First-principles data

We ran PBEsol on Ga2Pt2Zn [P-3m1, No. 164] and found that its elastic stiffness coefficient c33 is 262.3 GPa, its elastic stiffness coefficient c44 is 47.96 GPa and its Poisson's ratio (Voigt–Reuss–Hill average) is 0.358. When CoZnZr [P-62m, No. 189] is calculated with PBEsol, the elastic stiffness coefficient c33 is 166.9 GPa, the elastic stiffness coefficient c44 is 75.59 GPa, the Poisson's ratio (Voigt–Reuss–Hill average) is 0.380, the longitudinal sound velocity vl (polycrystalline) is 5.066 km s⁻¹, the transverse wave speed cT in a polycrystalline solid is 2.230 km s⁻¹ and the Debye temperature from elastic constants is 304.8 K. We ran PBEsol on Ba3Bi2Li3Sb [P-62m, No. 189] and found that its elastic stiffness coefficient c33 is 62.86 GPa, its elastic stiffness coefficient c44 is 26.97 GPa, its highest Γ-point phonon frequency of the simulation cell is 259.7 1/cm, its Poisson's ratio (Voigt–Reuss–Hill average) is 0.252, its longitudinal sound velocity vl (polycrystalline) is 3.089 km s⁻¹ and its transverse wave speed cT in a polycrystalline solid is 1.778 km s⁻¹. When BaPt2Cu3 [P6/mmm] is calculated with HSE06, the elastic stiffness coefficient c33 is 197.5 GPa, the elastic stiffness coefficient c44 is 51.69 GPa, the Poisson's ratio (Voigt–Reuss–Hill average) is 0.316, the longitudinal sound velocity vl (polycrystalline) is 3.745 km s⁻¹, the transverse wave speed cT in a polycrystalline solid is 1.944 km s⁻¹ and the Debye temperature from elastic constants is 246.5 K. When rutile ruthenium dioxide is calculated with PBEsol, the elastic stiffness coefficient c33 is 578.8 GPa, the elastic stiffness coefficient c44 is 115.5 GPa and the Poisson's ratio (Voigt–Reuss–Hill average) is 0.346. We ran PBEsol on Ag2Li2P2Sr [R-3m, No. 166] and found that its elastic stiffness coefficient c33 is 96.83 GPa, its elastic stiffness coefficient c44 is 28.19 GPa, its Poisson's ratio (Voigt–Reuss–Hill average) is 0.252, its longitudinal sound velocity vl (polycrystalline) is 4.686 km s⁻¹, its transverse wave speed cT in a polycrystalline solid is 2.697 km s⁻¹ and its Debye temperature from elastic constants is 341.4 K. When AgInMg2Se4 [I-42m, No. 121] is calculated with N12, the elastic stiffness coefficient c33 is 57.03 GPa, the elastic stiffness coefficient c44 is 22.23 GPa, the Poisson's ratio (Voigt–Reuss–Hill average) is 0.352, the longitudinal sound velocity vl (polycrystalline) is 3.864 km s⁻¹, the transverse wave speed cT in a polycrystalline solid is 1.845 km s⁻¹ and the Debye temperature from elastic constants is 206.8 K. When TaRu3Si2 [P4/mmm] is calculated with PBEsol, the elastic stiffness coefficient c33 is 413.4 GPa, the elastic stiffness coefficient c44 is 89.95 GPa, the Poisson's ratio (Voigt–Reuss–Hill average) is 0.332, the longitudinal sound velocity vl (polycrystalline) is 6.085 km s⁻¹, the transverse wave speed cT in a polycrystalline solid is 3.050 km s⁻¹ and the Debye temperature from elastic constants is 429.8 K. We ran PBEsol on As2Ni7Ta [I4/mmm, No. 139] and found that its elastic stiffness coefficient c33 is 226.4 GPa, its elastic stiffness coefficient c44 is 96.31 GPa, its Poisson's ratio (Voigt–Reuss–Hill average) is 0.365, its longitudinal sound velocity vl (polycrystalline) is 5.245 km s⁻¹, its transverse wave speed cT in a polycrystalline solid is 2.421 km s⁻¹ and its Debye temperature from elastic constants is 348.5 K. We ran PBEsol on AuMn2Zr3 [P4/mmm, No. 123] and found that its elastic stiffness coefficient c33 is 217.4 GPa, its elastic stiffness coefficient c44 is 7.41 GPa and its Poisson's ratio (Voigt–Reuss–Hill average) is 0.422. We ran PBEsol on As2CdCs2K2 [R-3m, No. 166] and found that its elastic stiffness coefficient c33 is 33.72 GPa, its elastic stiffness coefficient c44 is 3.76 GPa, its highest Γ-point phonon frequency of the simulation cell is 256.9 1/cm, its Poisson's ratio (Voigt–Reuss–Hill average) is 0.320, its longitudinal sound velocity vl (polycrystalline) is 2.544 km s⁻¹ and its transverse wave speed cT in a polycrystalline solid is 1.310 km s⁻¹. We ran LDA on Sc4Co [I4/m] and found that its elastic stiffness coefficient c33 is 146.8 GPa, its elastic stiffness coefficient c44 is 39.84 GPa, its Poisson's ratio (Voigt–Reuss–Hill average) is 0.324, its longitudinal sound velocity vl (polycrystalline) is 5.269 km s⁻¹, its transverse wave speed cT in a polycrystalline solid is 2.689 km s⁻¹ and its Debye temperature from elastic constants is 336.1 K. When Ni3AuZn2 [P4/mmm] is calculated with PBEsol, the elastic stiffness coefficient c33 is 189.2 GPa, the elastic stiffness coefficient c44 is 115.8 GPa, the Poisson's ratio (Voigt–Reuss–Hill average) is 0.376, the longitudinal sound velocity vl (polycrystalline) is 4.643 km s⁻¹, the transverse wave speed cT in a polycrystalline solid is 2.071 km s⁻¹ and the Debye temperature from elastic constants is 302.2 K. We ran PBEsol on Al4Co2CuRu [I4/mmm, No. 139] and found that its elastic stiffness coefficient c33 is 234.6 GPa, its elastic stiffness coefficient c44 is 131.2 GPa, its Poisson's ratio (Voigt–Reuss–Hill average) is 0.265, its longitudinal sound velocity vl (polycrystalline) is 6.928 km s⁻¹, its transverse wave speed cT in a polycrystalline solid is 3.917 km s⁻¹ and its Debye temperature from elastic constants is 564.3 K. When As2BeGe [I-42d, No. 122] is calculated with r2SCAN, the elastic stiffness coefficient c33 is 136.9 GPa, the elastic stiffness coefficient c44 is 70.21 GPa, the Poisson's ratio (Voigt–Reuss–Hill average) is 0.200, the longitudinal sound velocity vl (polycrystalline) is 5.648 km s⁻¹, the transverse wave speed cT in a polycrystalline solid is 3.460 km s⁻¹ and the Debye temperature from elastic constants is 420.3 K. When Mg2Pt3Si [R-3m, No. 166] is calculated with r2SCAN, the elastic stiffness coefficient c33 is 314.6 GPa, the elastic stiffness coefficient c44 is 47.60 GPa, the Poisson's ratio (Voigt–Reuss–Hill average) is 0.308, the longitudinal sound velocity vl (polycrystalline) is 4.801 km s⁻¹, the transverse wave speed cT in a polycrystalline solid is 2.527 km s⁻¹ and the Debye temperature from elastic constants is 333.7 K.